trigonal ZnCdSe₂ [P3m1], As atom occupying a Se lattice site (next to 4 Zn), x_As = 25%; DFT-PBE; lattice constant a 4.169 Å; lattice constant c 14.12 Å; mean distance from the doped site to its 4 nearest neighbours 2.526 Å; change in volume per atom -0.389 %
(11-20) 2H-silicon carbide surface [P6₃mc], 6.2-Å-thick slab passivated with hydrogen; HSE06@PBE; electron affinity 1.5 eV